Computed values

beta-ZrNBr; CHGNet 0.3.0+D3(BJ) (machine-learned potential); lowest Γ-point phonon frequency excluding acoustic modes (imaginary reported as negative): 47.24 cm^-1
Sr2SiO4 (Fddd); MACE-MPA-0 (machine-learned potential); lowest Γ-point phonon frequency excluding acoustic modes (imaginary reported as negative): 71.43 cm^-1
Ti2Pt2Ni2InAl (P-4m2), ε_[001] = +1%, uniaxial; GGA-PBEsol; lowest Γ-point phonon frequency excluding acoustic modes (imaginary reported as negative): 68.99 cm^-1
ReB2 (P63/mmc); SevenNet-l3i5 (machine-learned potential); lowest Γ-point phonon frequency excluding acoustic modes (imaginary reported as negative): -52.13 cm^-1
Ti3MoSi2 (Fmm2), +1% uniaxial strain along [010]; HSE; lowest Γ-point phonon frequency excluding acoustic modes (imaginary reported as negative): 169.4 cm^-1
MgNbPt2 (P4/mmm); GGA-PBEsol; lowest Γ-point phonon frequency excluding acoustic modes (imaginary reported as negative): 91.71 cm^-1; ρ_ph(300 K) in the ab plane: 10.03 μΩ·cm; c-axis resistivity due to electron-phonon scattering at 300 K: 7.811 μΩ·cm; λ_ep: 0.232; conduction-electron mean free path at 300 K: 18.14 nm
Hg2Zn (P-3m1); HSE; lowest Γ-point phonon frequency excluding acoustic modes (imaginary reported as negative): 33.61 cm^-1
MgCd2Sn2Te5 (I-4m2); AM05; lowest Γ-point phonon frequency excluding acoustic modes (imaginary reported as negative): -27.56 cm^-1
Sr2AgCd (Amm2), on the lattice of Sr2AgZn; HSE; lowest Γ-point phonon frequency excluding acoustic modes (imaginary reported as negative): 69.57 cm^-1
Ag5Cu3 (P4/mmm), ε_[110] = +1.5%, uniaxial; r²SCAN; lowest Γ-point phonon frequency excluding acoustic modes (imaginary reported as negative): 49.25 cm^-1
ZrS2 (R-3m), +1% biaxial strain in the (0001) plane; HSE06+D3(BJ); lowest Γ-point phonon frequency excluding acoustic modes (imaginary reported as negative): 26.47 cm^-1
hcp Co (P63/mmc), [1-100]–[0001] shear strain: +1.5%; DFT-LDA; lowest Γ-point phonon frequency excluding acoustic modes (imaginary reported as negative): 165.7 cm^-1
Au2BrI (P-421m), ε_[110] = +0.5%, uniaxial; HSE06+D3(BJ) (remark: doubtful: it relaxed to a cell whose proportions differ from the given one's by over 8%); lowest Γ-point phonon frequency excluding acoustic modes (imaginary reported as negative): 23.76 cm^-1
IrNiSi2 (Pmc21); GGA-PBEsol; lowest Γ-point phonon frequency excluding acoustic modes (imaginary reported as negative): 121.5 cm^-1
Sr2Ag2SeTeF2 (P4mm); AM05; lowest Γ-point phonon frequency excluding acoustic modes (imaginary reported as negative): 60.75 cm^-1
RuPt (P4/mmm), on the lattice of FePt; AM05; lowest Γ-point phonon frequency excluding acoustic modes (imaginary reported as negative): 191.3 cm^-1
AlS (P63/mmc), at 6 gigapascals; HSE06+D3; lowest Γ-point phonon frequency excluding acoustic modes (imaginary reported as negative): 49.51 cm^-1
NaAuBaTeSe (P2), ε_[010] = -2.4%, uniaxial; r²SCAN; lowest Γ-point phonon frequency excluding acoustic modes (imaginary reported as negative): 36.03 cm^-1; ε_∞ (isotropic average): 5.404; zero-frequency electronic refractive index (directional average): 2.325
LuCuGe (P63mc); GGA-PBEsol; lowest Γ-point phonon frequency excluding acoustic modes (imaginary reported as negative): 101.7 cm^-1
Ti4NbMo3C4 (R3m); PET-MAD-S 1.6 (machine-learned potential); lowest Γ-point phonon frequency excluding acoustic modes (imaginary reported as negative): 167.2 cm^-1
Pb5CdSe3Te3 (P3m1); GFN1-xTB (tight binding); lowest Γ-point phonon frequency excluding acoustic modes (imaginary reported as negative): 34.20 cm^-1
In2Al2AsP3 (R3m); GGA-PBEsol; lowest Γ-point phonon frequency excluding acoustic modes (imaginary reported as negative): 41.04 cm^-1; Tr(κ_L)/3 at 300 K: 20.30 W/m-K; κ_L perpendicular to c at 300 K: 24.92 W/m-K; Tr(κ_L)/3 at 300 K with zero isotopic mass variance: 20.35 W/m-K
TiIrCu (Cmcm); GGA-PBEsol; lowest Γ-point phonon frequency excluding acoustic modes (imaginary reported as negative): 47.75 cm^-1
Co3PtNi2 (P3m1); EAM (force field); lowest Γ-point phonon frequency excluding acoustic modes (imaginary reported as negative): 50.25 cm^-1